Simulation summary

PBEsol on HSE06 geometries gives S on C's site next to a vacancy of C in 4H-SiC (P63mc) (4H polytype, charge +1, spin 1/2, on the hexagonal site of C and the quasi-cubic site of C, about Cs symmetry, nucleus: C with 4 Si at 1.87 to 1.90 Å, 1.88 Å from the atom with the most spin, mean of 2 alike) an isotropic ¹³C hyperfine coupling constant of 18.4 MHz, a ¹³C anisotropic hyperfine parameter b (A∥ = a + 2b) of 7.26 MHz and a ∫(ρ↑ − ρ↓) dV over the atom's Voronoi cell of 0.069 electrons.